At the r²SCAN level, a neutral tantalum vacancy defect in ZrTi2TaGe2 (space group P4mm) (24-atom simulation cell) shows a mean radial shift ⟨Δr⟩ of the defect's first neighbours (negative if inward) of -0.016 Å and a maximum atomic displacement in the host lattice of 0.071 Å. At the PBEsol level, a (001) surface slab of Fe2AgS3 (~11 Å thick, outermost S replaced by Te) (remark: doubtful) shows a magnetic moment of 0.35 μB/atom. According to r²SCAN+D3(BJ), a neutral sulfur antisite on the selenium site (site 1 of 3) in In4Se3S (space group Imm2) (32-atom simulation cell) has a mean radial shift ⟨Δr⟩ of the defect's first neighbours (negative if inward) of -0.032 Å and a maximum atomic displacement in the host lattice of 0.047 Å. At the PBEsol level, a lead-for-gallium substitution (site 2 of 3) in In2Ga3AlP6 (space group Pm) (1-in-6 replacement) (remark: doubtful) shows a net magnetic moment of the simulation cell (spin only) of 0.254 μ_B and a largest on-site spin moment of 0.036 μ_B. According to HISS, the CaCoF4 (101) surface (space group I41/a) (t_film = 9.4 Å) has an ionisation energy of 7.30 eV. According to PBEsol, a neutral platinum antisite on the germanium site (site 1 of 4) in Pt4Ni4Ge5Si3 (space group Cm) (supercell size: 32 atoms, reference: pure elements) has an E_f of 0.87 eV. At the PET-OMAD-S (machine-learned potential) level, a germanium-for-silicon substitution in NbNiSi (space group P4/nmm) (1-in-8 replacement) shows an energy of substitution of 0.67 eV. At the LDA level, B2 MoW (space group Pm-3m) shows a density of states within about 0.4 eV of the Fermi energy of 0.557 states/eV per atom, a polycrystalline shear modulus in the Voigt-Reuss-Hill approximation of 144.0 GPa, a Young's modulus (Voigt–Reuss–Hill average) of 374.6 GPa, a Hill-averaged Poisson ratio of 0.301, a vL (polycrystal) of 5.747 km s⁻¹ and a polycrystalline shear wave velocity of 3.067 km s⁻¹. According to rev-vdW-DF2, the Ti2VGe2 (101) surface (space group P4/mbm) (t_film = 6.2 Å) has a density of states within about 0.2 eV of the Fermi energy of 1.034 states/eV per atom. At the rVV10 level, an ultrathin sheet of β-tellurium monoiodide (space group C2/m) (1L nanosheet) shows a directionally averaged hole effective mass (harmonic mean) of 0.525 m0. At the LDA level, W3Mo3Pt2 (space group P4mm) shows a density of states within about 0.4 eV of the Fermi energy of 0.825 states/eV per atom. According to r²SCAN, the Hf5TaFe4 (110) surface (space group P4/mmm) (t_film = 6.6 Å) (remark: doubtful) has a work function Φ of 4.48 eV. According to PBEsol, Se substituting for Cl in CsClF6 (space group R-3m) (1 in 4) has a computed E_LUMO − E_HOMO of 0.480 eV. At the PBEsol level, a cadmium-for-zinc substitution (next to 6 Cu and 6 Zn) in Cu4Zn5 (space group I4/mmm) (1-in-15 replacement) shows an energy of substitution of 0.56 eV. At the r²SCAN level, the (110) surface of Ti2WRu (space group P4/mmm) (6.5 Å film) shows an avg. NN distance rNN of 2.639 Å, a separation of the film's two opposite outermost atomic planes of 4.358 Å and a shortest interatomic distance of 2.583 Å. According to PBEsol, ScAl5As5Se (space group P1) has an average volume per atom of 18.6 Å³ per atom.